{"formula": "Fe2Pd7", "sg": "Fmmm", "case": "AFM, alternating (110) planes", "xc": "DFT (PBEsol)", "net spin moment [μB/atom]": 0.00}
{"formula": "SrPdNiAl5", "sg": "Imm2", "xc": "r2SCAN meta-GGA", "E_f [eV/atom]": -0.58}
{"formula": "Y2PdZnO6", "sg": "R-3", "xc": "DD-RSH-CAM", "calculated direct gap Eg,dir [eV]": 4.331}
{"formula": "Ga4NAs3", "sg": "Pmm2", "xc": "HSE06 hybrid DFT", "calculated E_gap [eV]": 0.00}
{"formula": "Cd6S5Se", "sg": "R3m", "xc": "HLE16", "directionally averaged hole effective mass (harmonic mean) [m_0]": 0.707}
{"formula": "Ir4CuPt3", "sg": "Fmm2", "xc": "BEEF-vdW", "density of states N(E) averaged over approximately EF ± 0.2 eV [states/eV per atom]": 1.362}
{"formula": "Fe2CoMn3", "sg": "P2/m", "xc": "DFT (PBEsol)", "remark": "not the ground state; doubtful", "density of states N(E) averaged over approximately EF ± 0.2 eV [states/eV per atom]": 1.464}
{"formula": "BaLaFeTaO6", "sg": "I-4", "xc": "SCAN+rVV10", "density of states N(E) averaged over approximately EF ± 0.2 eV [states/eV per atom]": 0.364, "spin polarization around the Fermi energy [%]": -100, "maximum atom-resolved spin moment [μB]": 3.681}
{"formula": "CIN", "sg": "Pmmn", "xc": "HSE06+D3", "volume per atom [Å³/atom]": 28.9}
{"formula": "Cu2ZnGa2S5", "sg": "Cm", "case": "+1.2% biaxial strain in the (010) plane", "xc": "DFT (PBEsol)", "volume per atom [Å³/atom]": 18.8}
{"formula": "W2MoSiC4", "sg": "P3m1", "case": "-3% biaxial strain parallel to (0001)", "xc": "HISS", "density of states N(E) averaged over approximately EF ± 0.4 eV [states/eV per atom]": 0.343}
{"formula": "Fe3GaN", "sg": "Cmcm", "case": "+1.5% biaxial strain parallel to (001)", "xc": "r2SCAN meta-GGA", "cell length a [angstrom]": 2.856, "unit cell dimension b [angstrom]": 10.19, "cell length c [angstrom]": 7.618, "ρ_calc [g/cm³]": 7.529, "⟨dNN⟩ [angstrom]": 2.049, "shortest Ga nearest-neighbour distance [angstrom]": 2.488}